Computed values

Formula, Space group, Case, Method, Remark, Result
clean (0001) surface of ruthenium, -, "reaction [C5H14NSi]* + Ta(NtBu)(NMe2)3 → NMe2* + [C5H14NSi]Ta(NtBu)(NMe2)2* (Ta(NtBu)(NMe2)3 = (tert-butylimido)tris(dimethylamido)tantalum) at a full inhibitor layer of (dimethylamino)trimethylsilane (bound by SiMe3(NMe2) → SiC5H14N* + ½ H2; 1.9 per nm²), 1.57 nm² slab cell, gas phase at 10 Pa", transition-state theory on optB88-vdW//r²SCAN+rVV10, "not checked against measurements; from a constrained structure, not a true saddle; the final products' energy is unknown; with estimated vibrations", "log10 of the net rate per site in s⁻¹, ignoring competing reactions (150 °C) -30.7; log10 of the net rate per site in s⁻¹, ignoring competing reactions (250 °C) -26.1; log10 of the net rate per site in s⁻¹, ignoring competing reactions (350 °C) -23.0"
alpha-quartz SiO2, -, substitutional As impurity at the O site, DD-RSH-CAM, an unsure finite-size correction; the carriers may be the host's own; a charge may not be stable; the host's gap may be too wide; this method missed its lab check, transition level above valence band (+5/+4) 1.96 eV; transition level below conduction band (+5/+4) 8.97 eV
the gas-phase dissociation Pt(CO)2(PH3) → Pt(CO)(PH3) + CO, -, -, B2GP-PLYP-D3(BJ)//ωB97X-D3(BJ), not checked against measurements, bond dissociation energy at 0 K 1.06 eV
Zn-V co-doped wurtzite AlN with 16.7% Zn and 8.33% V on the cation sites, -, "no applied stress, one SQS realization with cell contents Al36Zn8V4N48, uniformly poled (one domain)", DFT (r2SCAN), "not checked against measurements; the gap is narrow, which makes responses unsure", elastic constant C11 352 GPa; elastic constant C12 135 GPa; elastic constant C13 108 GPa; elastic constant C33 339 GPa; elastic constant C44 101 GPa
Si, -, "interstitial Zn, total spin moment of 0 μB in the +2 charge state and 1 μB in the +1 charge state", HISS, -, mass-weighted displacement ΔQ between the charge states (+2/+1) 0.28 amu^½ Å; largest displacement of an atom between the charge states (+2/+1) 0.01 Å
the gas-phase ion-pair formation e⁻ + Zn(SiMe3)2 → Zn(SiMe3)⁺ + SiMe3⁻ + e⁻, -, -, ωB97M-V//ωB97X-D3(BJ), not checked against measurements, thermochemical threshold energy at 0 K 7.72 eV
bare TiN (100) substrate, -, "C atom (bonded to 2 H and 2 C; one of 2 alike) of intact adsorbed BuSH, at a coverage of 0.86/nm²", RPBE ΔSCF on r²SCAN+rVV10 geometries, "its lab check passed, but had no case like this; the hole is probably overscreened in this small cell", "core-level C 1s binding energy (from the Fermi level, calibrated to one measured line) 286.43 eV"
gas-phase reaction MgClBr → MgCl + Br, -, -, PBE0-D3(BJ), not checked against measurements, bond dissociation enthalpy at 298 K 388.9 kJ/mol; reaction entropy at 298 K and 1 bar 122 J/(mol K)
non-crystalline In–Ga–Zn oxide with [In]:[Ga]:[Zn] = 2:1:3, -, "O atom (bonded to 1 In and 3 Zn; 3.98 Å from the defect) at an O vacancy holding two H (charge 0; as two H on metals; the missing O was bonded to 1 In and 2 Zn; nearest metals Zn at 2.2 Å, In at 2.2 Å, Zn at 2.4 Å, In at 2.9 Å and Zn at 3.2 Å)", DFT (r2SCAN), such values missed their lab check; a learned potential made the glass, quadrupole coupling C_Q of ¹⁷O 4.37 MHz; field-gradient asymmetry η 0.59
OSG (SiCOH) with one methyl group per three Si atoms (modeled as Si30C10O55H30), -, "reaction Si-CH3 + H2O → Si-OH + CH4 of one molecule with one Si-CH3 bond, a single 1.83 Å bond, picked for its low TS energy, between the attacked Si (bound to 3 O, 1 C) and the leaving C (bound to 3 H, 1 Si, angles to the bond 109°, 111°, 113°)", PBE0-D3(BJ) on r²SCAN+rVV10 geometries, not checked against measurements; the glass is a bond-switching model, energy of the molecule beside the bond before it reacts (relative to the free gas and the empty glass) -0.30 eV
Ni5Al3, "Cmmm, #65", "Al-site vacancy, with lattice parameters ordered a < b", DFT (r2SCAN), not checked against measurements, migration volume (along b) 2.8 Å³; Vineyard attempt frequency (along b) 25 THz; magnitude of the saddle's imaginary frequency (along b) 3.4 THz
amorphous Al2O3 film surface with an areal OH density of 7.2/nm², -, "reaction Ru(tmm)(CO)3 → Ru(tmm)(CO)2* + CO (Ru(tmm)(CO)3 = tricarbonyl(trimethylenemethane)ruthenium) at a full inhibitor layer of bis(dimethylamino)dimethylsilane (bound by SiMe2(NMe2)2 + H* → SiC4H12N* + C2H7N; 1.8 per nm²), less one molecule per cell,, 1.11 nm² slab cell, gas phase at 10 Pa", transition-state theory on r²SCAN+rVV10, not checked against measurements; one patch of a glass that a learned potential made; the slab has a lower form; with estimated vibrations, Arrhenius activation energy of desorption of the gaseous product (250 °C) 0.26 eV; log10 of the prefactor of desorption of the gaseous product in s⁻¹ (250 °C) 14.5; log10 of the rate constant of desorption of the gaseous product in s⁻¹ (250 °C) 12.1
non-crystalline In–Ga–Zn oxide with [In]:[Ga]:[Zn] = 1:2:1, -, "O atom (bonded to 2 In and 1 Ga; 2.78 Å from the defect) at an O vacancy holding one H (charge +1; as H on metal; the missing O was bonded to 1 In, 2 Ga and 1 Zn; nearest metals Ga at 1.8 Å, In at 2.0 Å, Ga at 2.5 Å, Zn at 2.6 Å and Ga at 3.7 Å)", HSE06 on r²SCAN geometries, such values missed their lab check; a learned potential made the glass, quadrupole coupling C_Q of ¹⁷O 5.04 MHz
clean (110) surface of tungsten, -, "reaction Mo(PhEt)2 → C16H19Mo* + H* (by C-H scission; Mo(PhEt)2 = bis(ethylbenzene)molybdenum) at a full inhibitor layer of trimethoxy(propyl)silane (bound by Si(nPr)(OMe)3 → SiC5H13O2* + CH2O* + ½ H2; 2.0 per nm²), less one molecule per cell,, 1.48 nm² of surface per supercell", rev-vdW-DF2//r²SCAN+rVV10, "not checked against measurements; from a constrained structure, not a true saddle; the reference layer relaxed to a lower form", "transition-state energy (relative to the separated reactants) -1.21 eV; activation barrier (from the adsorbed state) 0.01 eV; shift of the transition-state energy by the inhibitor (inhibited less uninhibited surface, each at its best site) 2.04 eV"
InP, -, "substitutional Pt impurity at the In site, q = -1, defect density 1×10²⁰ cm⁻³, without phonon-carrier scattering", HSE06 (partly with r²SCAN force constants) + T-matrix and Boltzmann transport, "the same calculation in r2SCAN missed its lab check on dopants that give free carriers; the defect's scattering is probably a little low; rough, as its electronic state depends on the k-points; the force constants are rough", lattice thermal conductivity at 300 K (with only the defect's force-constant change) 23.7 W/(m K)
"clean Si(001)-2×1, with one As atom just under the site", -, "reaction Si2H6(g) → Si2H5* + H* (dissociative adsorption) at the two atoms of one dimer (bare Si and bare Si), 2.36 nm² cell", transition-state theory on rev-vdW-DF2//r²SCAN+rVV10, r2SCAN+rVV10 missed its lab check on barriers; a lower path may exist, "log10 of the rate of crossing the barrier in s⁻¹ (from the gas at 1 Torr, per free site, 400 °C) 1.6; log10 of the rate of crossing the barrier in s⁻¹ (from the gas at 1 Torr, per free site, 600 °C) 1.7; log10 of the rate of crossing the barrier in s⁻¹ (from the gas at 1 Torr, per free site, 800 °C) 1.8; log10 of the rate of crossing the barrier in s⁻¹ (from the gas at 1 Torr, per free site, 1000 °C) 1.9; log10 of the rate constant of crossing the barrier in s⁻¹ (from the adsorbed state, 400 °C) 8.6; log10 of the rate constant of crossing the barrier in s⁻¹ (from the adsorbed state, 600 °C) 9.5"
Si–Cl bond cleavage in Si(OH)3-Cl by HF2⁻ in aqueous solution, -, "associative pathway, 3 additional explicit waters, etchant concentration 1 mol/L", r²SCAN-D4/SMD//B3LYP-D4, this method missed its lab check; the change with temperature is unreliable, "log10 of the Eyring rate per bond in s⁻¹ (80 °C, 1 mol/L of etchant) 7.8"
"aqueous conversion of [In(C6H5O)(H2O)5]²⁺ (octahedral, singlet, ligand bound by 1 phenolic O) to [In(C6H5O)(H2O)6]²⁺ (pentagonal bipyramidal, singlet, ligand bound by 1 phenolic O)", -, "balanced by liquid water; ligand, in any protonation state: phenolate", PBE0-D3(BJ)/SMD//B3LYP-D4 with no outer waters, not checked against measurements, standard Gibbs energy change at 25 °C 23.5 kJ/mol
aqueous equilibrium [NbO(OH)4(H2O)]⁻ + C3H4O4 ⇌ [NbO(C3H2O4)(OH)2(H2O)]⁻ + 2 H2O, -, "ligand, in any protonation state: malonate", PBE0-D3(BJ)/SMD//B3LYP-D4 with 12 explicit outer waters, "not checked against measurements, and ωB97M-V/SMD's mean absolute error on binding constants is 1.8 log units", log10 of the equilibrium constant at 25 °C 10.2
a-HfO2 surface covered with fluorine at 6.7 atoms/nm², -, "reaction MoF6 → MoF5* + F* (with one of the surface's O pulled off it and onto the Mo in the product's settled form), 1.19 nm² slab cell, gas phase at 10 Pa", transition-state theory on HSE06-D3(BJ)//r²SCAN+rVV10, r2SCAN+rVV10 missed its lab check on sticking probabilities; one patch of a glass that a learned potential made; the slab has a lower form, log10 of the reverse rate constant in s⁻¹ (250 °C) 1.4
Ru(NH2OH)(OH)(H2O)4²⁺ (aq), -, "octahedral, doublet, ligand bound by 1 amine N, protonated at O on N; ligand, in any protonation state: hydroxylamine", B3LYP-D4/C-PCM with no outer waters, -, O-H bond length of the most positive H 0.974 Å; zero-point energy 421.4 kJ/mol; coordination number of Ru 6
"amorphous Si2N2O (1.7 NH2/nm², 3.4 OH/nm², 3.4 NH/nm²)", -, "reaction O-H* + BCl3 → O-BCl2* + HCl, 1.18 nm² of surface per supercell", r²SCAN+rVV10, "this method missed its lab check on barriers; a lower path may exist; a proton moves first, over the path's highest saddle; includes a surface proton's move; its edge-sharing tetrahedra may be unusually reactive; one patch of a glass that a learned potential made; the slab has a lower form", activation barrier (from the adsorbed state) 0.25 eV
Ni3Sn, "Pmmn, #59", with lattice parameters ordered a < b, DFT (PBEsol), -, lattice constant a 4.2081 Å; lattice constant b 5.2572 Å; lattice constant c 4.4909 Å
amorphous InGaZnO4 of low density (4.75 g/cm³), -, "O atom (bonded to 1 Ga and 2 Zn; 2.62 Å from the defect) at interstitial H (charge -1; as H on metal; nearest metals Zn at 1.6 Å, In at 2.1 Å, Zn at 2.1 Å, Ga at 3.0 Å and In at 3.2 Å)", HSE06 on r²SCAN geometries, such values missed their lab check; a learned potential made the glass; usually not the lowest form at this charge, quadrupole coupling C_Q of ¹⁷O 5.85 MHz
hydroxylated monoclinic ZrO2(-111) facet bearing 4.5 bridging OH groups per square nanometer, -, "dicarbonyl(cyclopentadienyl)(ethyl)ruthenium adsorbed, 1.33 nm² slab cell, gas phase at 10 Pa", transition-state theory on rev-vdW-DF2//r²SCAN+rVV10, not checked against measurements, "log10 of the equilibrium fractional coverage by the intact molecule, ignoring reactions (250 °C) -8.8"
gaseous ReMe4, -, name: tetramethylrhenium, ωB97X-D3(BJ), -, Hirshfeld charge on the Re atom 0.46 e; Hirshfeld charge on each methyl ligand -0.11 e; Hirshfeld spin population on the Re atom 0.85; Hirshfeld spin population on each methyl ligand 0.04
reaction Rh(CH2CHCH2)3(gas) + 3 AlH(CH3)2(gas) ⟶ RhAl(solid) + 2 Al(CH3)3(gas) + 3 CH3CHCH2(gas), -, -, ωB97M-V with measured sublimation enthalpies and rev-vdW-DF2's formation energy of the solid, this method missed its lab check, reaction enthalpy at 298 K -5.90 eV
pristine platinum (111) surface, -, "one impact of a neutral 6.8 eV Xe atom, incidence angle 45° from the surface normal, impact parameters 0.70 and 1.57 Å to two top-layer Pt atoms, slab at 0 K, at peak force on the projectile", PBEsol on r²SCAN geometries, "not checked against measurements; one trajectory, not a mean", potential energy (relative to the slab at rest and the projectile far away) 2.75 eV
"Al(110) slab, initially bare, with H surface coverage of 6.7 atoms per square nanometre", -, "removal of one surface atom as AlH3(g), periodic surface cell, 0.90 nm² in area", rev-vdW-DF2//r²SCAN+rVV10, "not checked against measurements; a rebuilt layer, which a real surface needn't reach; an upper bound", "removal energy (at the easiest site found, with any ligands taken from the surface) 1.62 eV"
"Al–Ge co-doped polar o-phase Hf0.5Zr0.5O2 (Pca2_1) with Al on 12.5% and Ge on 6.25% of cation sites, compensated by vacancies on 3.12% of O sites", -, "zero stress, one Hf13Zr13Al4Ge2O62 special quasirandom structure (SQS)", DFT-LDA, "the cell is held, and may deform if free", mean static permittivity (at fixed strain) 22.8; static permittivity along the long axis a (at fixed strain) 19.0; static permittivity along b (at fixed strain) 23.8; static permittivity along the polar axis c (at fixed strain) 25.6
"calcium-doped Hf0.5Zr0.5O2 in the polar Pca2_1 phase, Ca on 3.12% of cation sites with compensating V_O on 1.56% of O sites", -, "single-domain (001) epitaxial film at -3% in-plane biaxial strain, single Zr16Hf15CaO63 SQS, 1 ∥ long axis, 3 ∥ polarization defined relative to the fluorite phase", r²SCAN+rVV10, functionals disagree widely, clamped-ion piezoelectric constant e33 0.66 C/m²; internal-strain part of the piezoelectric constant e33 -1.15 C/m²
the gas-phase dissociation ZrH2F⁻ → ZrH2 + F⁻, -, -, ωB97M-V//ωB97X-D3(BJ), not checked against measurements; a ground state's spin is unsure, dissociation energy at 0 K 4.34 eV